Simulation summary

formula	symmetry	case	functional	remark	result
a-Al2O3 (7.2 OH/nm²)	-	reaction O-H* + MoOCl4 → O-MoOCl3* + HCl at a full inhibitor layer of bis(dimethylamino)dimethylsilane (bound by SiMe2(NMe2)2 + H* → SiC4H12N* + C2H7N; 1.8 per nm²), less one molecule per cell,, cell footprint 1.11 nm², gas pressure set to 10 Pa	transition-state theory on HSE06-D3(BJ)//r2SCAN+rVV10	not checked against measurements; one patch of a glass that a learned potential made; other bonds change too; the slab has a lower form; with estimated vibrations	log10 of the reverse rate constant in s⁻¹ at 400 °C 5.6; Arrhenius-form activation energy for release of the gaseous product from the surface at 400 °C 0.24 eV; 400 °C desorption rate constant of the gaseous product, as log10(k/s⁻¹) 12.4
4H-SiC	P63mc	Sn on C's site, 4H polytype, hexagonal (h) C site, charge +1, 1 unpaired electron, no free-carrier scattering, 1e20 defects/cm³	r2SCAN + T-matrix and Boltzmann transport	this method missed its lab check on dopants that give free carriers; the defect's scattering is probably a little low; leaves out scattering by the defect's spin or reorientation; rough, as its electronic state depends on the k-points	average inverse relaxation time for phonon-defect scattering at 2 THz (force-constant change ΔK only) 0.82 ns⁻¹; average inverse relaxation time for phonon-defect scattering at 3 THz (force-constant change ΔK only) 4.7 ns⁻¹; average inverse relaxation time for phonon-defect scattering at 4 THz (force-constant change ΔK only) 18 ns⁻¹; average inverse relaxation time for phonon-defect scattering at 6 THz (force-constant change ΔK only) 130 ns⁻¹; average inverse relaxation time for phonon-defect scattering at 8 THz (force-constant change ΔK only) 260 ns⁻¹; average inverse relaxation time for phonon-defect scattering at 12 THz (force-constant change ΔK only) 120 ns⁻¹
reaction Ni(tmeda)Cl2* → Ni(tmeda)Cl* + Cl* on Al/Ni-terminated NiAl(110)	-	tmeda: tetramethylethylenediamine	r2SCAN+rVV10//rev-vdW-DF2	this method puts whole depositions too far uphill; may be bound too weakly, as this method favours another spin	reaction energy with each species adsorbed separately -0.70 eV
electron-impact dissociative attachment of AsOI gas forming AsI and O⁻	-	-	B2GP-PLYP-D3(BJ)//ωB97X-D3(BJ)	not checked against measurements	reaction threshold energy from thermochemistry at 0 K 3.64 eV
HfO2	P21/c, No. 14	baddeleyite, a < b < c, β = 100°, (001) biaxial loading, εxx = εyy > 0, σzz = 0 with z normal to the plane	GGA-PBEsol	not checked against measurements; the crystal gives way abruptly	theoretical strength σth under biaxial loading (first maximum of true stress vs. strain) 19.7 GPa; engineering strain at the ideal biaxial strength 6 %
Ir_Ta in a-Ni50Ta50	-	mean value over the sites sampled	PBEsol on r2SCAN geometries	not checked against measurements; a learned potential made the glass; only 2 sites gave a value	formation energy of the substitutional atom, bulk Ir and Ta references -1.05 eV
a shorted capacitor of wurtzite AlN (0001) between O-ended IrO2(101) electrodes	-	8 cation planes thick, rutile IrO2 strained to fit the film, single domain	r2SCAN+rVV10	not checked against measurements; an electrode reconstructed; an interface reacted	Pz(film center)/Pz(bulk) 99 %
step in which adsorbed CH3NCCH2 and adsorbed O react to give adsorbed CH2CNCH2 and adsorbed OH on Cu(111)	-	-	r2SCAN+rVV10//rev-vdW-DF2	the same calculation in rev-vdW-DF2 missed its lab check	activation barrier from reactants adsorbed at infinite separation 0.79 eV
defective α-AlF3(01-12) surface with one AlF3 added as an ad-unit	-	ligand transfer F* + NbCl5 → Cl* + NbFCl4, which hands Cl to the added Al atom (originally bonded to 5 F), surface unit cell of 1.92 nm²	r2SCAN+rVV10	not checked against measurements	initial-state adsorption energy E_ads (negative values indicate binding) -1.81 eV; energy change of reaction, separated reactants to products after desorption 0.07 eV; reaction energy before product desorption, relative to the separated reactants -1.55 eV; E_des of the gaseous product 1.62 eV
polar orthorhombic (Pca21) ZrO2 with Y on 6.25% of the cation sites and compensating vacancies on 1.56% of the O sites, with the dopants filling adjacent cation planes in turn, normal to the polar phase's b axis	-	stress-free, Zr30Y2O63 cell, uniform polarization reversal through the tetragonal structure	r²SCAN	-	spontaneous polarisation along c, taken as half the switched charge 46.1 μC/cm2
gaseous RhBr3	-	name: rhodium tribromide	ωB97X-D3(BJ)	a ground state's spin is unsure	ω_1 (harmonic, 6 modes in ascending order) 68 1/cm; ω_2 (harmonic, 6 modes in ascending order) 68 1/cm; ω_3 (harmonic, 6 modes in ascending order) 79 1/cm; ω_4 (harmonic, 6 modes in ascending order) 298 1/cm; ω_5 (harmonic, 6 modes in ascending order) 325 1/cm; ω_6 (harmonic, 6 modes in ascending order) 325 1/cm
the reaction Ta(NH)Br* → TaBr* + NH* on N-terminated ε-TaN(10-11)	-	-	harmonic transition-state theory on r2SCAN+rVV10//rev-vdW-DF2	the same calculation in rev-vdW-DF2 missed its lab check on barriers; the saddle has no imaginary mode on a rigid slab	log₁₀ of the forward rate constant kf (s⁻¹) at 200 °C 3.1; log₁₀ of the forward rate constant kf (s⁻¹) at 300 °C 4.8; log₁₀ of the forward rate constant kf (s⁻¹) at 400 °C 5.9; lg(k_rev/s⁻¹) at 300 °C, site-normalised, unit coverages 7.7
PtAl	P213, No. 198	freestanding (100) thin film (t = 1.71 nm), 14-atomic-layer slab, both surfaces Al/Pt-terminated and cut 0.92 Å above the next Al/Pt layer, T = 300 K, transport along the lower-conductance in-plane <100> direction, projected onto atomic spheres	r²SCAN	-	ballistic conductance projected onto layer 1 from the top (Al + Pt), normalized to the total 10.3 %; ballistic conductance projected onto layer 2 from the top (Al + Pt), normalized to the total 9.9 %; ballistic conductance projected onto layer 3 from the top (Al + Pt), normalized to the total 5.1 %; ballistic conductance projected onto layer 4 from the top (Al + Pt), normalized to the total 6.3 %; ballistic conductance projected onto layer 5 from the top (Al + Pt), normalized to the total 4.0 %; ballistic conductance projected onto layer 6 from the top (Al + Pt), normalized to the total 4.6 %
CH2CNC adsorbed on Ru(0001) precovered with 7.9 CH per nm²	-	1.02 nm² cell	rev-vdW-DF2	this method missed its lab check on clean surfaces; the layer rearranges into a lower form than its reference	ΔE_form with CH4, NH3 and H2 gases as the energy reference 4.03 eV; ΔΔE_ads vs. clean surface (positive = weaker binding) 0.30 eV
N(CH3)2* + H2O* → HN(CH3)2* + OH* on W(110)	-	-	RPBE//rev-vdW-DF2	-	activation barrier from reactants adsorbed at infinite separation 0.35 eV
dissociative attachment of a free electron to InCl2(OCH2CF3) (gas phase, products InCl(OCH2CF3)⁻ and Cl)	-	-	PBE0-D3(BJ)//ωB97X-D3(BJ)	not checked against measurements	reaction threshold energy from thermochemistry at 0 K 0.38 eV
amorphous InGaZnO4	-	Zn atom (with a share of the trapped electrons; neighbours O at 1.94, 1.99 and 1.99 Å; nearest metal In at 2.58 Å; 2.2 Å from the defect) at an O vacancy holding one H (charge -1; as H on metal; the missing O was bonded to 1 In and 3 Zn; nearest metals In at 1.4 Å, Zn at 2.2 Å, Zn at 2.4 Å, Zn at 3.0 Å and In at 3.2 Å)	HSE06 on r2SCAN geometries	such values missed their lab check; a learned potential made the glass; metals trap two of the electrons, and in HSE06 such forms are almost never as stable as charge +1; includes a lasting rearrangement of the glass	electric quadrupole interaction constant C_Q(⁶⁷Zn) 11.5 MHz; EFG asymmetry parameter η 0.40
gaseous GeF3I	-	name: trifluoroiodogermane	ωB97M-V//ωB97X-D3(BJ)	-	E(cation//cation) − E(cation//neutral) -0.41 eV; ΔE for anion relaxation from the neutral equilibrium structure -1.41 eV
NiSi(010) (clean surface, Pnma indexing, b = shortest axis)	-	C atom (in C3H9Si; bonded to 3 H and Si; one of 3 alike) of reacted SiMe3F (split into C3H9Si (on Si) and F (on Si)), adsorbate coverage of 0.89 per nm²	RPBE ΔSCF on r2SCAN+rVV10 geometries	not checked against measurements; the thin slab distorts; the surface is metastable, as it has a lower form; other products may be lower	core-level C 1s binding-energy shift (relative to C bonded to 3 H and Si in gaseous SiMe3F, after adding the adsorbate-free surface's work function) -1.87 eV
the hcp Ru(0001) / C49 HfSi2(001) junction	-	listed from the bottom up, matched at 17:4 surface cells, strained by up to 1.8%, each crystal's close-packed rows turned from the last one's by 11°	r2SCAN + Landauer transport	this method missed its lab check on sharp joins of pure metals; an idealized interface; may not be converged	Sharvin-corrected specific resistance 3.44 fΩ m²; ⟨R⟩ for electrons impinging from the bottom Ru lead 88.1 %; average electron reflection probability on incidence from the upper HfSi2 50.5 %; ballistic Landauer conductance per unit area 0.2013 ×10¹⁵ S/m²
bare (110) face of molybdenum	-	3-hexyne adsorbed, 1.12 nm² surface unit cell	r2SCAN+rVV10	-	adsorption energy for molecular (undissociated) adsorption, negative if favourable -4.51 eV
second transition state in the aqueous cleavage of the Ti-N bond of Ti(OOH)(OH)2-NHTi(OH)3 (a cluster model of titanium nitride in peroxide) by H2O2 (keeping its O-O bond)	-	3 further explicit waters, etchant at 1 mol/L, a path on which the metal first binds the new group; at this point: Ti-N breaks	B3LYP-D4/C-PCM	-	r(Ti–N_leaving) 3.036 Å; magnitude of the imaginary frequency ν‡ 80 1/cm
an isolated pair of neutral La and Bi atoms	-	lowest electronic state found, positive if the Bi end is positive	scalar-relativistic r2SCAN	-	net electric dipole at a pair distance of 0.9 Å -0.50 D; net electric dipole at a pair distance of 1 Å -1.51 D; net electric dipole at a pair distance of 1.1 Å -2.38 D; net electric dipole at a pair distance of 1.2 Å -3.68 D; net electric dipole at a pair distance of 1.3 Å -4.54 D; net electric dipole at a pair distance of 1.4 Å -4.96 D
gas-phase reaction [BaEt2]2 → 2 BaEt2	-	-	r2SCAN-D4//PBE0-D3(BJ)	not checked against measurements	ΔH_diss at 298 K 196.9 kJ mol⁻¹
amorphous Hf2Si2O5N2	-	reaction Hf-O + H2O → Hf-OH + H-O of one molecule with one Hf-O bond, at one 2.02 Å bond picked for a low transition state, with the attacked Hf bonded to 3 O and 2 N, and the leaving O to 3 Hf at angles of 122° and 133° to the bond, at the transition state	r2SCAN+rVV10	a learned potential made the glass; other bonds change too; the attacked bond doesn't fully break	net atomic charge on the attacked Hf (Bader) 2.54 e; net atomic charge of the leaving O from Bader analysis -1.31 e; atoms-in-molecules (AIM) net charge of the molecule's oxygen -1.34 e; Bader charge q(H) of the transferred atom 0.63 e
gas-phase dissociation IrCp(N2) → IrCp + N2	-	-	PBE0-D3(BJ)//ωB97X-D3(BJ)	not checked against measurements	BDE(0 K) 1.68 eV
the gas-phase dissociative ionization e⁻ + MoF2Cl4 → MoFCl4 + F⁺ + 2 e⁻	-	-	PBE0-D3(BJ)//ωB97X-D3(BJ)	not checked against measurements	reaction threshold energy from thermochemistry at 0 K 20.24 eV
disordered RuO2 layer on Ru(0001), with 3.8 OH per nm² (a model of ruthenium's native oxide)	-	reaction HfCl4 → HfCl3* + Cl*, cell footprint 1.57 nm², gas pressure set to 10 Pa	transition-state theory on optB88-vdW//r2SCAN+rVV10	r2SCAN+rVV10 missed its lab check on sticking probabilities; from a constrained structure, not a true saddle; includes a change of the surface's moments; its electronic state is in doubt; one patch of a glass that a learned potential made; with estimated vibrations	Arrhenius activation energy at 250 °C, relative to the adsorbed state 0.07 eV; log10(k/s⁻¹) from the adsorbed state at 250 °C 11.1; lg(rf / s⁻¹) per site, reverse reaction excluded, T = 250 °C 4.1
YAl3N4	Cm, No. 8	carbon-for-aluminum substitution (C_Al), ordered alloy, 2a site coordinated by 4 N at an average distance of 1.96 Å, under the growth conditions most favorable for this defect, Δμ_C = 0 eV and Δμ_Al = -2.23 eV relative to the elemental phases	r2SCAN with HSE06 band edges	the host itself is unstable; the chemical potentials are unsure; not checked against measurements	formation energy in the +1 charge state with the Fermi level at the valence band maximum 0.77 eV; formation energy in the 0 charge state with the Fermi level at the valence band maximum 3.43 eV; formation energy in the -1 charge state with the Fermi level at the valence band maximum 5.96 eV; formation energy in the -2 charge state with the Fermi level at the valence band maximum 9.75 eV; defect formation energy at mid-gap 2.63 eV
gaseous Ir(O)H⁺	-	quartet, cation of: hydridooxoiridium	B2GP-PLYP-D3(BJ)//ωB97X-D3(BJ)	the doublet is spin-contaminated, so the true gap may differ much	Eel(doublet) − Eel(quartet) 0.46 eV
CoSi	P213	O migration by the interstitial mechanism, under 1 bar each of H2O and H2, as if the solution stayed dilute and no compound formed	RPBE + harmonic transition-state theory on rescaled r2SCAN geometries and vibrations	not checked against measurements	log10 P (permeability in atoms/m/s, T = 100 °C) -41.9; log10 P (permeability in atoms/m/s, T = 400 °C) -14.3; log10 P (permeability in atoms/m/s, T = 800 °C) -1.3
a-SiO2 (4.1 OH/nm²)	-	reaction O-H* + Si2Cl6 → O-SiCl3* + SiHCl3, cell footprint 1.45 nm², gas pressure set to 10 Pa	transition-state theory on optB88-vdW//r2SCAN+rVV10	r2SCAN+rVV10 missed its lab check on sticking probabilities; a lower path may exist; one patch of a glass that a learned potential made; the slab has a lower form; with estimated vibrations	log10(k/s⁻¹) from the adsorbed state at 250 °C -5.1